Simulation summary

r2SCAN meta-GGA run on wurtzite gallium mononitride in P63mc, no. 186, Fe-on-Ga substitution next to a P-on-N substitution, charge -1, Cs symmetry, local vibrational mode: the 2nd highest of 3, in a phonon gap (remark: its lab check passed, but had no case like this) finished: wave number within the harmonic approximation = 467 cm⁻¹
r2SCAN+rVV10 run on Ru(0001) surface with a (2×2) overlayer of O in hcp hollows at 0.25 ML coverage, band of the C-H stretch of CH bonded to two C and Ru (10 modes per cell) at the reacting site after the step RuCp2 → Ru(C5H5)* + C5H5*, supercell cross-section 1.0 nm² (remark: such values missed their lab check in r2SCAN+rVV10; the product may have lower forms) finished: intensity-weighted harmonic frequency ΣI_iω_i/ΣI_i = 3226 cm⁻¹, anharmonic wavenumber estimated from a Morse potential = 3100 cm⁻¹, harmonic band position after H → D exchange = 2393 cm⁻¹
r2SCAN+rVV10 run on Q³ α-cristobalite SiO2(101) surface (4.9 SiOH nm⁻²), loss peak (mostly the O-H stretch of OH bonded to Hf; the higher in wavenumber of 2 such) in the infrared difference spectrum (after less before, reacting groups only, field normal to the surface, 20 cm-1 line width) of the step Hf-O-H* + GaMe3 → Hf-O-GaMe2* + CH4 (earlier: HfCl4 binds at O-H and loses Cl as HCl, then H2O replaces the grafted group's Cl with OH, releasing HCl (three times)), supercell cross-section 1.6 nm² (remark: such values missed their lab check in r2SCAN+rVV10; the product may have lower forms) finished: wave number (harmonic) = 3928 cm⁻¹
DFT (PBEsol) run on clean Si(001)-(2×1) surface, band of the symmetric Sn-H stretch of SnH2 bonded to Ge (one mode per cell) at the reacting site after the step SnH4(g) → SnH3* + H* (at neighbouring atoms of two dimers in one row (bare Si and bare Ge)), supercell cross-section 2.4 nm² (remark: the product may have lower forms) finished: wave number (harmonic) = 1816 cm⁻¹
r2SCAN meta-GGA run on alpha-aluminum(III) oxide in R-3c, no. 167, C-on-Al substitution next to a Cl-on-O substitution, charge +1, C1 symmetry, local vibrational mode: the 2nd highest of 3 (remark: its lab check passed, but had no case like this) finished: wave number within the harmonic approximation = 1014 cm⁻¹, harmonic frequency with ¹³C substituted for ¹²C at the defect C atom = 990 cm⁻¹
rev-vdW-DF2 run on clean (-111) facet of m-HfO2, band of the Hf-O stretch of O bonded to three Hf and Mo (mixed with the Mo-O stretch of O bonded to three Hf and Mo; one mode per cell) at the reacting site after the step MoCl5 → MoCl4* + Cl*, supercell cross-section 1.3 nm² (remark: such values missed their lab check in r2SCAN+rVV10; the product may have lower forms; less sure, as it couples to atoms that were held) finished: wave number (harmonic) = 503 cm⁻¹
DFT (PBEsol) run on AlN(10-10), with one NH2 on each top Al and one H on each top N, band of the bend of NH bonded to Al and Hf (mixed with the bend of NH bonded to three Al; the higher in wavenumber of 2 such; one mode per cell) at the reacting site before the step N-H* + N-Hf(NH2)3* → (N)2Hf(NH2)2* + NH3 (earlier: HfCl4 binds at N-H and loses Cl as HCl, then NH3 replaces the grafted group's Cl with NH2, releasing HCl (three times)), 0.9 nm² cell (remark: another conformer than in r2SCAN+rVV10) finished: wave number (harmonic) = 914 cm⁻¹
rev-vdW-DF2 run on β-Si3N4(0001) with 6.0 OH/nm² and 6.0 NH/nm², band of the symmetric N-C stretch of CH3 bonded to N (3 modes per cell) at the reacting site after the step O-H* + Hf(NMe2)4 → O-Hf(NMe2)3* + HNMe2, supercell cross-section 1.5 nm² (remark: such values missed their lab check in r2SCAN+rVV10; the product may have lower forms) finished: intensity-weighted harmonic frequency ΣI_iω_i/ΣI_i = 932 cm⁻¹
r2SCAN meta-GGA run on zinc-blende gallium monophosphide in F-43m, no. 216, N-on-P substitution next to an O-on-P substitution, charge 0, Cs symmetry, local vibrational mode: the 4th highest of 5 finished: wave number within the harmonic approximation = 440 cm⁻¹, harmonic LVM frequency with the defect's ¹⁶O replaced by ¹⁸O = 419 cm⁻¹
r2SCAN+rVV10 run on hydroxyl-terminated hexagonal La2O3(0001) with a surface OH density of 10.0 nm⁻², band of the O-H stretch of OH bonded to two La (one mode per cell) at the reacting site after the step O-H* + MoO2Cl2 → O-MoO2Cl* + HCl, supercell cross-section 1.2 nm² (remark: such values missed their lab check in r2SCAN+rVV10; one of several forms of this termination; the product may have lower forms) finished: wave number (harmonic) = 3809 cm⁻¹, anharmonic wavenumber estimated from a Morse potential = 3620 cm⁻¹, harmonic band position after H → D exchange = 2773 cm⁻¹
rev-vdW-DF2 run on bare W(110), band of the bend of CH bonded to two C and two W (mixed with the C-C stretch of CH bonded to two C and W; one mode per cell) at the reacting site after the step aniline → NHPh* + H* (aniline dissociates at a bond to H), 1.1 nm² cell (remark: such values missed their lab check in r2SCAN+rVV10; the product may have lower forms) finished: wave number (harmonic) = 825 cm⁻¹
PBEsol at r2SCAN's lattice run on 4H-carborundum, Ga-on-Si substitution next to Si on the C site, 4H polytype, charge 0, Cs symmetry, local vibrational mode: the highest of 2, in a phonon gap (remark: its lab check passed, but had no case like this) finished: wave number within the harmonic approximation = 654 cm⁻¹
r2SCAN meta-GGA run on cubic scandium sesquioxide in Ia-3, no. 206, interstitial H atom next to an interstitial H atom, charge 0, C1 symmetry, local vibrational mode: the 3rd highest of 4, mainly a rattling of the whole H2 molecule (remark: the structure may be metastable in r2SCAN) finished: wave number within the harmonic approximation = 903 cm⁻¹
r2SCAN meta-GGA run on wurtzite zinc monoxide, Al-on-Zn substitution next to a Li-on-Zn substitution, charge 0, Cs symmetry, local vibrational mode: the highest of 10, mainly a stretch of O-Al (remark: its lab check passed, but had no case like this) finished: wave number within the harmonic approximation = 740 cm⁻¹, ω_harm (¹⁶O→¹⁸O, one O at 1.76 Å from defect Al) = 718 cm⁻¹
rev-vdW-DF2 run on bare gold (111) substrate, band of the symmetric C-H stretch of CH3 bonded to N (2 modes per cell) at the reacting site after the step SiMe3(NMe2) → SiMe3* + NMe2*, supercell cross-section 1.2 nm² (remark: such values missed their lab check in r2SCAN+rVV10; the real surface's full reconstruction is left out; the product may have lower forms) finished: intensity-weighted harmonic frequency ΣI_iω_i/ΣI_i = 2858 cm⁻¹
r2SCAN+rVV10 run on amorphous InGaZnO4 surface carrying 6.9 × 10¹⁴ OH/cm², band of the wag of CH2 bonded to C and O (mixed with the umbrella of CH3 bonded to C; 3 modes per cell) at the reacting site after the step O-H* + Si(OEt)4 → O-Si(OEt)3* + EtOH, supercell cross-section 1.2 nm² (remark: such values missed their lab check in r2SCAN+rVV10; one small patch, and a learned potential made the glass; the product may have lower forms) finished: intensity-weighted harmonic frequency ΣI_iω_i/ΣI_i = 1401 cm⁻¹, harmonic band position after H → D exchange = 1172 cm⁻¹